Simulation summary

We ran r²SCAN on yttrium hexaboride (YB6) (space group Pm-3m) (+3% uniaxial strain along [111]) and found that its theoretical band gap is 0.00 eV.

When copper sulphate (CuSO4) (space group C2/c) is calculated with vdW-DF-cx, the net magnetic moment is 0.17 μB/atom.